Simulation summary

[DFT-r2SCAN] InFeNP in Pmm2, -1.5% biaxial strain in the (001) plane: density of states within about 0.2 eV of the Fermi level = 0.410 states/eV per atom
[AM05] PtH in Fm-3m: density of states within about 0.2 eV of the Fermi level = 0.258 states/eV per atom, mean Fermi velocity = 7.437 10⁵ m/s
[PET-MAD-S 1.6 (machine-learned potential)] rock-salt InP in Fm-3m: energy relative to the zinc blende structure = 273.5 meV/atom
[DFT-PBE] ZnCd2SeTe2 in Imm2, +4.5% shear strain between [010] and [001]: hole mass (harmonic mean over directions) = 0.183 m_e, energy relative to the unstrained cell = 3.704 meV/atom, shear stress = 0.847 GPa
[SevenNet-l3i5 (machine-learned potential)] ordered Mg0.25Hg0.75O in Pm: bulk modulus = 90 GPa
[DFT-PBEsol] CdZnSe2 in P3m1: bulk modulus = 57 GPa
[DFT-r2SCAN] ReWS3Se, nanosheet: density of states within about 0.2 eV of the Fermi level = 0.450 states/eV per atom
[DFT-r2SCAN] CuGaAlS4, nanosheet (remark: doubtful): work function = 6.82 eV
[DFT-PBE] AlTaO4 in P-421m (remark: doubtful: it includes the strain energy of another functional's geometry): formation energy = -2.85 eV/atom
[PET-MAD-S 1.6 (machine-learned potential)] ordered Mg0.5Zn0.5Se in R3m, +0.75% biaxial strain in the (0001) plane (remark: without LO-TO splitting): highest zone-center phonon frequency = 299 cm-1
[DFT-PBEsol] Ti2N2O in Cmc2_1: mean electron effective mass = 0.93 m_e
[AM05] SnCu3Ni3Li in Amm2: calculated band gap = 0.00 eV